1. AgPd4Ca5(101) surface [P4/mmm, no. 123], 13.7 Å thick: MACE-MPA-0 (machine-learned potential) γ_surf 0.9 J/m2
2. MoZr5(110) surface [P4/mmm, no. 123], 4.7 Å thick: DFT-PBEsol γ_surf 1.6 J/m2